DFT results

| crystal | case | theory | Bader charge of the Hf atom [e] | total Bader charge of the ligands [e] | outward displacement of the Hf atom [Å] | length of the Hf atom's shortest bond to the surface [Å] | number of the Hf atom's remaining bonds to the surface |
|---|---|---|---|---|---|---|---|
| (100) surface of HfF4 | top Hf atom (originally bonded to 6 F) carrying 3 NH2 (the surface has 3 F fewer), 1.52 nm² cell | r²SCAN+rVV10 | 2.73 | -1.68 | 0.04 | 2.07 | 3 |